At the r²SCAN level, an O atom (bonded to 1 In and 2 Ga; 3.89 Å from the defect) at interstitial H (charge -1; as a hydroxyl; nearest metals In at 2.6 Å, In at 2.7 Å, Ga at 2.8 Å, In at 2.8 Å and In at 3.0 Å) in a-InGaO (In:Ga = 1:1) (remark: such values missed their lab check; a learned potential made the glass; the structure isn't a minimum in HSE06; metals trap two of the electrons, and in HSE06 such forms are almost never as stable as charge +1; includes a lasting rearrangement of the glass) shows a ¹⁷O QCC (C_Q) of 4.91 MHz and a ηQ of 0.46.
According to rev-vdW-DF2, an ordered monolayer of the carboxylic acid C13H10O2 (R-COOH → RCOO* + H*, R = biphenyl-4-yl, H* on a surface anion) on bare monoclinic WO3(001) (3.69 molecules per nm², 2 per cell) (remark: this kind of calculation missed its lab check; protons moved, so the layer isn't quite the equation's product) has a molecular layer thickness, taken as the vertical distance from the uncoated surface's top atom to the layer's top atom, H not counted of 7.5 Å.